With GGA-PBE, we obtain for rock-salt silver chloride ((111) plane strained biaxially by -3%) a lattice constant a of 5.580 Å, a density of 5.499 g/cm³, a mean distance to the nearest neighbour of 2.790 Å, a shortest distance from Ag to its first shell of neighbours of 2.790 Å, a longest distance from Ag to its first shell of neighbours of 2.790 Å and a strain normal to the (111) plane of 4.460 %. When unstrained AgCl (Fm-3m) is measured, a = 5.549 Å (298 K) and the density is 5.569 g/cm³ (295 K).

With GGA-PBE, we obtain for Hf$_2$ZrNbO$_8$ (#25) (uniaxial [100] strain of +0.75%) a volume of 11 Å³ per atom.